Calculated properties

Formula & Space group & System & Method & Remark & Result \\
\hline
adlayer of Cp on Si-terminated C54-TiSi2(111) & - & slab cell with a surface area of 1.36 nm² & r²SCAN+rVV10//rev-vdW-DF2 & not checked against measurements & average formation energy per adsorbate at a coverage of 1.5 nm⁻², relative to gas-phase CH$_{4}$ and H$_{2}$ 6.21 eV; average formation energy per adsorbate at a coverage of 2.2 nm⁻², relative to gas-phase CH$_{4}$ and H$_{2}$ 6.31 eV; average formation energy per adsorbate at a coverage of 2.9 nm⁻², relative to gas-phase CH$_{4}$ and H$_{2}$ 6.35 eV; average formation energy per adsorbate at a coverage of 3.7 nm⁻², relative to gas-phase CH$_{4}$ and H$_{2}$ 6.41 eV; average formation energy per adsorbate at a coverage of 4.4 nm⁻², relative to gas-phase CH$_{4}$ and H$_{2}$ 6.51 eV \\
*AlH$_{2}$I → *AlH$_{2}$ + *I over Mo(110) & - & - & optB88-vdW//rev-vdW-DF2 & the same calculation in rev-vdW-DF2 missed its lab check & saddle-point energy with respect to the gaseous reactant -3.58 eV \\
Pca2_1 HfO$_{2}$:(La,Y) with 6.25% La and 6.25% Y on the cation sublattice and 3.12% charge-compensating V_O on the O sublattice & - & cell and ions relaxed to zero stress, single Hf$_{28}$La$_{2}$Y$_{2}$O$_{62}$ SQS cell, single-domain state, 1 along the long axis, 3 along P measured from the fluorite phase & r²SCAN+rVV10 & not checked against measurements & elastic stiffness constant C$_{11}$ 362 GPa; elastic stiffness constant C$_{22}$ 384 GPa; elastic stiffness constant C$_{33}$ 387 GPa; elastic stiffness constant C$_{23}$ 136 GPa; elastic stiffness constant C$_{13}$ 122 GPa; elastic stiffness constant C$_{12}$ 150 GPa \\
TiN(111), with a full layer of O in the places of the next N, after adsorbing 9.7 Cl per nm² & - & 0.93 nm² slab cell & r²SCAN+rVV10 & a rebuilt layer, which a real surface needn't reach & initial mean Bader charge on lifted surface Ti with 3 bonds to added Cl 2.09 e; mean Bader charge on the modified surface, lifted Ti bonded to 3 added Cl 2.25 e; average length of the intact Ti–O back bonds before surface modification (lifted surface Ti bonded to 3 added Cl) 1.957 Å; mean intact Ti–O back-bond length after modification for a raised surface Ti atom bound to 3 added Cl 1.834 Å \\
pristine W(110) & - & reaction HfCp(OMe)3 → C8H13HfO3* + H* (by C-H scission; HfCp(OMe)3 = (cyclopentadienyl)trimethoxohafnium) at a full inhibitor layer of butanethiol (bound by BuSH → C4H9* + S* + ½ H2; 2.7 per nm²), less one molecule per cell,, 1.48 nm² surface unit cell, gas-phase pressure of 10 Pa & transition-state theory on rev-vdW-DF2//r²SCAN+rVV10 & not checked against measurements; with estimated vibrations & common logarithm of the forward reaction rate coefficient (per second, from the adsorbed state) at 250 °C 9.3; log k$_{b}$ (base 10, backward reaction, s⁻¹) at 250 °C 0.2; decadic logarithm of the reaction probability per incident molecule at 250 °C -1.6 \\
a free-standing (112) film of 12 cation layers cut from tetragonal (P42/nmc) Hf0.5Zr0.5O2 & - & indexed on a 3.6 × 3.6 × 5.2 Å cell, Hf and Zr in alternate planes, bare & one-shot HSE06 on r²SCAN+rVV10 orbitals and geometries & not checked against measurements & energy of the parent bulk crystal relative to the bulk monoclinic (P21/c) phase 125.9 meV per cation \\
elemental tantalum & #229 & Na in solid solution & RPBE on r²SCAN geometries & the same calculation in r2SCAN missed its lab check on differences between solutes & equilibrium activation energy for diffusion by the vacancy mechanism, relative to its most stable site 3.20 eV \\
substitutional nitrogen impurity (N_O) in amorphous InGaZnO$_{4}$ & - & O site, original bond lengths 1.96 Å (Zn), 2.03 Å (In), 2.08 Å (In) & DD-PBE0 & a learned potential made the glass; not checked against measurements, and a related check on crystals missed; a single hole may be bound too weakly; one site in one model & effective electron–electron correlation energy U 1.36 eV \\
SiF$_{4}$ on fluorinated rutile TiO$_{2}$(110) (5.2 terminal F and 5.2 bridging F per nm²) & - & molecularly adsorbed at 0.87 per nm² & r²SCAN+rVV10 & not checked against measurements; depends on the slab's thickness; the surface is metastable, as it has a lower form & adsorption energy E$_{ads}$ (negative = exothermic) -0.32 eV \\
zirconium trialuminide & #139 & Vac$_\text{Al}$ defect, Strukturbericht D023, Wyckoff position of multiplicity 4, point symmetry 4mm & r2SCAN & - & point-defect relaxation volume from a 128-site supercell calculation -1.9 Å^3 \\
zinc-blende SiGe & F-43m & B on Ge's site, an ordered alloy, charge -1, atom: Si with 1 B at 2.09 Å and 3 Ge at 2.44 Å, 2.1 Å from the defect & r²SCAN ΔSCF & such values missed their lab check; one k-point can split like atoms by about 0.3 eV; the frozen core may make Si's shifts 10 to 20% too large & E$_{B}$(Si 2p) − E$_{B}$(Si 2p, perfect crystal) -0.25 eV; initial-state component of the silicon 2p XPS chemical shift, referenced to the defect-free host -0.29 eV; final-state relaxation contribution to the Si 2p BE shift from the perfect-lattice value 0.04 eV \\
supported Mo3 cluster on low-cristobalite SiO$_{2}$(101) covered with OSiMe3 at 2.4 groups/nm² and OH at 2.4 groups/nm² & - & minimum-energy configuration found, non-reacted with the surface & rev-vdW-DF2 & the same calculation in r2SCAN+rVV10 missed its lab check; an atom lies within the surface; may include a change of the surface itself; rests on an intact structure that is metastable against reacting with the surface; the program warned about an electronic state & average adatom–adatom binding energy per atom of the cluster, isolated-adatom reference (positive = attractive) 2.36 eV; adatom detachment energy (one atom, final state an isolated adatom) 2.65 eV \\